r²SCAN predicts that Sc4NiAu3 (P4/mmm) has a B0 of 116 GPa.
r2SCAN+rVV10 predicts that LuAs3O9 (Cc) has a B0 of 34 GPa.
HSE06, with r2SCAN's spin-orbit correction gives LaGaTe2 (R-3m) (light: 638, lifetime: 1, gap: HSE06, bands: semilocal) a calculated absorber band gap in the cell of 0.66 eV.
r2SCAN+rVV10 gives K2Sn2Se5 (C2/c) a shear modulus of 13 GPa and an elastic modulus of 33 GPa.